Formula, Symmetry, Case, Method, Remark, Result
wurtzite AlN co-doped with Mg (25% of cation sites) and W (8.33% of cation sites), -, "0 GPa, Al₃₂Mg₁₂W₄N₄₈ quasirandom supercell, single configuration", r²SCAN+rVV10, the same calculation in HSE06 missed its lab check, calculated bandgap energy (counting any defect levels) 0.65 eV
"Mg-doped Al₀.₆₇Sc₀.₃₃N in the planar-constrained layered hexagonal phase (6.25% cation substitution, compensating vacancies at 2.08% of N sites)", -, "0 GPa, Al₂₉Sc₁₆Mg₃N₄₇ quasirandom supercell, single configuration", HSE06 on r²SCAN+rVV10 geometries, this method missed its lab check, calculated bandgap energy (counting any defect levels) 1.22 eV
wurtzite AlN with Sc on 41.7% of the cation sites, -, "(0001) film at -1% biaxial strain, one quasi-random Al28Sc20N48 cell, lowest unconstrained path found for polarization reversal in 48 formula units", HSE06 on r²SCAN+rVV10 geometries, -, calculated bandgap energy (at the transition state) 4.23 eV
Pca2₁ ZrO₂ with 6.25% Ge on the cation sites, -, "epitaxially strained to the (001) plane of the polar phase at +2% biaxial strain, in its own lowest-energy orientation, single Zr₃₀Ge₂O₆₄ SQS", r2SCAN, not checked against measurements, calculated bandgap energy (counting any defect levels) 4.38 eV
rutile TiO₂, -, "(100) film at -1% biaxial strain, space group Pnnm", PBEsol, not checked against measurements; its symmetry isn't settled, calculated bandgap energy 1.91 eV
bilayer MoSe₂ capped with a single layer of WSe₂ in an AbA BaB AbA arrangement, -, "registry given bottom first, anions in caps, strained to a shared lattice constant a", HSE06 on r²SCAN+rVV10 geometries, not checked against measurements, calculated bandgap energy 1.61 eV
"Pca2₁ ZrO₂ with 6.25% Mn on cation sites, compensated by vacancies on 3.12% of O sites", -, "zero external stress, single Zr₃₀Mn₂O₆₂ SQS cell, concerted ferroelectric switching by O migration across the cation layers via Pbcm", HSE06 on r²SCAN+rVV10 geometries, -, calculated bandgap energy (at the transition state) 3.62 eV
calcium-doped tetragonal ZrO₂ (space group P42/nmc) with Ca on 6.25% of its cation sites and compensating vacancies on 3.12% of its O sites, -, "epitaxially strained to the (111) plane of the polar phase at +2% biaxial strain, in its own lowest-energy orientation, single Zr₃₀Ca₂O₆₂ SQS", r²SCAN+rVV10, "not checked against measurements; the tetragonal cell is distorted, and is tetragonal only on average", calculated bandgap energy (counting any defect levels) 4.38 eV
wurtzite GaN with Be on 8.33% of the cation sites and O on 8.33% of the anion sites, -, "stress-free, one quasi-random Ga44Be4N44O4 cell", HSE06, this method missed its lab check, calculated bandgap energy (counting any defect levels) 3.39 eV
"polar orthorhombic (Pca21) HfO2 with Y on 6.25% of the cation sites, Si on 3.12% of the cation sites and compensating vacancies on 1.56% of the O sites", -, "stress-free, one quasi-random Hf29Y2SiO63 cell", HSE06 on r²SCAN+rVV10 geometries, not checked against measurements, calculated bandgap energy (counting any defect levels) 5.59 eV
rock-salt Al₀.₆₇Sc₀.₃₃N with 18.8% Si substitution and 6.25% compensating cation vacancies (both per cation site), -, "0 GPa, Al₂₀Sc₁₆Si₉N₄₈ quasirandom supercell, single configuration", HSE06 on r²SCAN+rVV10 geometries, this method missed its lab check, calculated bandgap energy (counting any defect levels) 2.70 eV
"(Zn, Mo) co-doped layered hexagonal AlN with 6.25% Zn and 2.08% Mo on the cation sites, layers held flat", -, "0 GPa, Al₄₄Zn₃MoN₄₈ quasirandom supercell, single configuration", LDA, the same calculation in HSE06 missed its lab check, calculated bandgap energy (counting any defect levels) 0.60 eV
w-Zn₀.₆₇Mg₀.₃₃O with Na at 4.17% of the metal sites and charge-balancing vacancies at 2.08% of the O sites, -, "0 GPa, Zn₃₀Mg₁₆Na₂O₄₇ quasirandom supercell, single configuration", HSE06, this method missed its lab check, calculated bandgap energy (counting any defect levels) 3.13 eV
monoclinic (P21/c) ZrO2 with N on 3.12% of the anion sites and F on 3.12% of the anion sites, -, unstrained Zr₃₂O₆₀N₂F₂ supercell, r²SCAN+rVV10, not checked against measurements, calculated bandgap energy (counting any defect levels) 3.92 eV
wurtzite AlN co-doped with Ca (16.7% of cation sites) and Si (16.7% of cation sites), -, "zero pressure, single Al₃₂Ca₈Si₈N₄₈ SQS realization, uniform (no nucleation or domain walls) switching through the layered hexagonal structure", HSE06 on r²SCAN+rVV10 geometries, -, calculated bandgap energy (at the transition state) 3.42 eV
rock salt Al0.67Sc0.33N with Mg on 8.33% of the cation sites and Ti on 8.33% of the cation sites, -, "stress-free, one quasi-random Al24Sc16Ti4Mg4N48 cell", PBEsol, the same calculation in HSE06 missed its lab check, calculated bandgap energy (counting any defect levels) 0.56 eV
perovskite phase of CaHfO₃, -, "epitaxial (110) film, in-plane biaxial strain of -2%, orthorhombic Pnma", HSE06 on r²SCAN+rVV10 geometries, not checked against measurements, calculated bandgap energy 6.15 eV
aluminum- and cerium-doped Pca2_1 HfO₂ with the two dopants on 6.25% and 3.12% of the cation sites respectively and 1.56% of the O sites vacant for charge compensation, -, "unstressed, one Hf₂₉Al₂CeO₆₃ SQS, uniform polarization inversion, polar → tetragonal → reversed polar", HSE06 on r²SCAN+rVV10 geometries, the tetragonal structure is distorted, calculated bandgap energy (at the transition state) 3.78 eV
wurtzite GaN doped with 33.3% In on the cation sites, -, "zero pressure, single Ga₃₂In₁₆N₄₈ SQS realization, uniform (no nucleation or domain walls) switching through the layered hexagonal structure", HSE06 on r²SCAN+rVV10 geometries, -, calculated bandgap energy (at the transition state) 1.94 eV
yttrium-doped tetragonal HfO₂ (space group P42/nmc) with Y on 6.25% of its cation sites and compensating vacancies on 1.56% of its O sites, -, "epitaxially strained to the (111) plane of the polar phase at +1% biaxial strain, in its own lowest-energy orientation, single Hf₃₀Y₂O₆₃ SQS", HSE06 on r²SCAN+rVV10 geometries, "not checked against measurements; the tetragonal cell is distorted, and is tetragonal only on average", calculated bandgap energy (counting any defect levels) 6.05 eV
"non-polar orthorhombic (Pbcn) HfO2 with Ce on 6.25% of the cation sites, with the dopants filling adjacent cation planes in turn, normal to the polar phase's b axis", -, unstrained Hf₃₀Ce₂O₆₄ supercell, r2SCAN, not checked against measurements, calculated bandgap energy (counting any defect levels) 2.52 eV
yttrium- and scandium-doped Pca2_1 Hf₀.₅Zr₀.₅O₂ with the two dopants on 3.12% and 3.12% of the cation sites respectively and 1.56% of the O sites vacant for charge compensation, -, "zero external stress, single Hf₁₅Zr₁₅YScO₆₃ SQS cell, concerted ferroelectric switching by O migration across the cation layers via Pbcm", HSE06 on r²SCAN+rVV10 geometries, -, calculated bandgap energy (at the transition state) 4.91 eV
perovskite BaTiO3 with 3 Zr for Ti in 8 formula units, -, "one quasi-random cell, stress-free, space group Cm", DD-PBE0 on r²SCAN+rVV10 geometries, not checked against measurements, calculated bandgap energy 4.28 eV
the 180° domain wall on (010) in polar orthorhombic (Pca21) Hf0.5Zr0.5O2, -, "with the tetragonal pattern reversed and the polar layers in register, which is locally Pbca, cations ordered in planes that alternate along c, at +2% biaxial strain across the polar axis", r²SCAN+rVV10, not checked against measurements, "calculated bandgap energy (of a single domain, on the supercell's k-mesh) 4.49 eV; calculated bandgap energy (with the walls, on the supercell's k-mesh) 4.40 eV; valence-band edge shift with respect to the single domain -0.01 eV; conduction band edge relative to a single domain's -0.09 eV"
TiO₂ in the rutile structure with Sn occupying 3 of the Ti sites in 8 formula units, -, "one quasi-random cell, stress-free, space group Imm2", HSE06 on r²SCAN+rVV10 geometries, not checked against measurements; functionals give different space groups, calculated bandgap energy 3.57 eV
ferroelectric orthorhombic (Pca2_1) ZrO₂ with 1.56% uncompensated oxygen vacancies (per O site), -, "Zr₃₂O₆₃ cell, film with (001) orientation at -2% equibiaxial strain", HSE06 on r²SCAN+rVV10 geometries, not checked against measurements, calculated bandgap energy (counting any defect levels) 2.39 eV
Pca2₁ ZrO₂ with La on 3.12% and Ta on 3.12% of the cation sites, -, "unstressed, one Zr₃₀LaTaO₆₄ SQS, uniform polarization inversion, polar → tetragonal → reversed polar", HSE06 on r²SCAN+rVV10 geometries, -, calculated bandgap energy (at the transition state) 5.46 eV
calcium-doped tetragonal Hf₀.₂₅Zr₀.₇₅O₂ (space group P42/nmc) with Ca on 3.12% of its cation sites and compensating vacancies on 1.56% of its O sites, -, "0 GPa, Zr₂₄Hf₇CaO₆₃ quasirandom supercell, single configuration", HSE06, not checked against measurements, calculated bandgap energy (counting any defect levels) 5.58 eV
Zr₃Sr₄O₁₀, #14, -, r²SCAN+rVV10, this method missed its lab check; the Ruddlesden-Popper cell can't hold tilts that may lower it, calculated bandgap energy 4.30 eV
wurtzite GaN with Li on 12.5% of the cation sites and Nb on 12.5% of the cation sites, -, "stress-free, one quasi-random Ga36Li6Nb6N48 cell", HSE06 on r²SCAN+rVV10 geometries, this method missed its lab check, calculated bandgap energy (counting any defect levels) 1.07 eV
anatase-type TiO₂–SiO₂ superlattice with (001) stacking, -, "2/2 cation-plane stacking, zero stress, P21/m symmetry", r²SCAN+rVV10, not checked against measurements, calculated bandgap energy 2.59 eV
Ruddlesden-Popper form of Ca₂HfO₄, -, "(001)-oriented film, -2% in-plane biaxial strain, Pbca phase", DD-PBE0 on r²SCAN+rVV10 geometries, not checked against measurements, calculated bandgap energy 6.96 eV